First-principles data

Ga2AlP3 (space group I-4m2, no. 119), -1.6% biaxial strain parallel to (001)
functional: PET-MAD-S 1.6 (machine-learned potential)
cell volume per atom: 20 Å^3/atom

simple cubic tin
functional: MS2
DOS within ~0.4 eV of EF: 0.556 states/eV per atom

WMoS2Se2 (space group P3m1)
functional: SCAN
remark: doubtful: it includes the strain energy of another functional's geometry
ΔEf: -0.7 eV per atom

RuFe (space group Cm, no. 8)
functional: DFT-PBEsol
remark: doubtful
lattice parameter a: 8.450 angstrom
lattice parameter b: 2.573 angstrom
unit cell dimension c: 7.144 angstrom
ρ_calc: 11.10 g cm⁻³
mean nearest-neighbour distance: 2.501 angstrom
∠(a, c) of the conventional cell: 114.9 deg

Cd3PbS3Se (space group P3m1, no. 156)
functional: hybrid DFT (HSE06)
calculated minimum vertical band gap: 2.011 eV

YZn5 (space group P6/mmm, no. 191)
functional: WC
ΔEf: -0.3 eV per atom

Co2InNi (space group Cmmm, no. 65)
functional: DFT-PBE
calculated energy gap: 0.0 eV

AuBiSSe (space group R3m, no. 160)
functional: DFT-PBE
ΔEf: -0.1 eV per atom

Li2NbBiO6 (space group R3)
functional: DFT-PBEsol
lattice parameter a: 5.340 angstrom
unit cell dimension c: 28.91 angstrom
ρ_calc: 5.746 g cm⁻³
mean nearest-neighbour distance: 1.959 angstrom
minimum first-shell distance around Nb: 1.846 angstrom
longest Nb–X distance (X = first-shell neighbor): 1.871 angstrom

ordered CdSe0.25Te0.75 (space group P3m1, no. 156), +1% biaxial strain parallel to (0001)
functional: DFT-PBE
me*: 0.04 m₀

ordered Ge0.25Si0.75O2 (space group C2/m, no. 12), +2.4% biaxial strain parallel to (001)
functional: DFT-PBEsol
cell volume per atom: 9 Å^3/atom

TiNbCSi (space group R3m, no. 160)
functional: PET-OMat-S (machine-learned potential)
remark: without LO-TO splitting
ω_max(Γ): 632 1/cm